Simulation summary

Compound; Symmetry; System; Method; Electronic DOS in a window of about ±0.2 eV centered on the Fermi energy [states/eV per atom]
AgCu₂Sn(001) slab; Cmcm; film 4.4 angstroms in thickness; LDA; 0.507